Calculated properties

Calculations on Sc₈P₃Te₄Se (R-3m, no. 166) with r²SCAN (remark: metallic, and in good metals electrons carry most of the heat) yield a B/G of 1.49, a longitudinal elastic wave velocity (vl) of 5.61 km s⁻¹, a transverse sound velocity of 3.33 km s⁻¹, an average speed of sound of 3.69 km s⁻¹, a ΘD of 391 K and an amorphous limit of the lattice thermal conductivity of 0.87 W/(m K).

Calculations on HfNi2As (P63/mmc) with r²SCAN yield an unscreened Drude plasma energy of 3.65 eV, a lowest of the three principal unscreened plasma energies of 2.79 eV, a lowest plasmon frequency of 19.27 eV, an opaque-surface solar absorptance α_sol of 52 %, a VLT (10 nm film) of 27 % and a width of the hyperbolic region of 0.00 eV.

Calculations on PtTeS (C2/m, no. 12) with r²SCAN+rVV10 yield a ΔEf of -0.4 eV atom⁻¹.

With r²SCAN+rVV10, we obtain for C₈H₁₆Ba₂O₁₄ (P-1, no. 2) an average QTAIM atomic volume of Ba of 23.9 Å3, an average QTAIM atomic volume of H of 2.9 Å3, an average QTAIM atomic volume of C of 6.3 Å3 and an average QTAIM atomic volume of O of 17.1 Å3.